{"compound": "MoOI4* on Si-terminated Mo3Si(110)", "method": "rev-vdW-DF2", "d_max(Mo-I) within the adsorbate [angstrom]": 2.92, "molybdenum–oxygen bond length in the adsorbate [angstrom]": 2.13}